Ti3Al6Ge (Cmmm) by DFT (PBEsol) → crystal density 4.01 g/cm3, decomposition energy (negative if stable) 90 meV/atom, DOS at E_F 0.55 per eV per atom